First-principles data

## (100) face of silicon, 2×1 reconstructed and covered with one chlorine per dimer atom, after 3.4 chlorine atoms per square nanometer are swapped for fluorine, recoil ejection of SiF from the surface, single trajectory, recoil energy 8.091 eV, whole SiF group kicked along the outward surface normal, 3 Si–Si bonds to the surface, group's Si atom 1.93 Å below the topmost atom, 1.18 nm² cell, 0 K
r2SCAN molecular dynamics results
rise in potential energy 9.19 fs into the simulation: 0.99 eV
rise in potential energy 19.33 fs into the simulation: 2.95 eV
rise in potential energy 31.72 fs into the simulation: 4.67 eV
rise in potential energy 47.55 fs into the simulation: 5.28 eV
rise in potential energy 66.97 fs into the simulation: 5.75 eV
rise in potential energy 85.9 fs into the simulation: 6.10 eV

## bare Pt(111) slab, one impact of a neutral 6.8 eV Xe atom, incidence angle 45° from the surface normal, impact parameters 1.17 and 1.94 Å to two top-layer Pt atoms, slab at 0 K, depth measured from the topmost host atom, positive inward
r2SCAN molecular dynamics results
remark: one trajectory, not a mean
rise in potential energy 119.8 fs into the simulation: 3.05 eV
rise in potential energy 143.7 fs into the simulation: 1.85 eV
rise in potential energy 201.3 fs into the simulation: 1.74 eV
rise in potential energy 256.4 fs into the simulation: 1.77 eV
rise in potential energy 284.1 fs into the simulation: 1.69 eV
rise in potential energy 339.7 fs into the simulation: 1.13 eV